Relaxed structures from a DFT study of the gas-phase abstraction Rh(EtCp)(cod) + OH → Rh(cyclo[C(CHCH3)CHCHCHCH])(cod) + H2O; cod: 1,5-cyclooctadiene

They can include metastable forms and fragments. Learned potentials proposed many of the starting structures.

The reactants' complex (15 C, 22 H, 1 O and 1 Rh atoms, doublet), relaxed in ωB97X-D3(BJ):
39
pbc="F F F"
Rh 0.007 0.065 0.324
C 3.407 -1.795 -0.997
H 4.348 -1.767 -1.568
H 3.268 -2.829 -0.64
H 2.581 -1.521 -1.67
C 3.452 -0.802 0.161
H 3.654 0.207 -0.228
H 4.285 -1.052 0.844
C 2.194 -0.757 0.978
C 1.747 0.319 1.797
H 2.279 1.26 1.949
C 0.591 -0.117 2.547
H 0.071 0.456 3.314
C 0.237 -1.389 2.08
H -0.605 -1.991 2.42
C 1.176 -1.748 1.039
H 1.179 -2.693 0.497
C -1.093 -0.658 -1.368
H -0.489 -1.482 -1.762
C -1.853 -0.896 -0.218
H -1.799 -1.901 0.211
C -3.077 -0.077 0.167
H -3.536 0.34 -0.741
H -3.834 -0.743 0.609
C -2.73 1.035 1.164
H -2.727 0.615 2.183
H -3.498 1.831 1.159
C -1.359 1.632 0.917
H -0.914 2.126 1.788
C -0.814 1.966 -0.325
H 0.027 2.664 -0.313
C -1.539 1.836 -1.656
H -2.608 2.051 -1.502
H -1.167 2.623 -2.327
C -1.339 0.472 -2.341
H -0.45 0.53 -2.98
H -2.207 0.228 -2.982
O 1.339 0.582 -1.409
H 1.798 1.379 -1.119
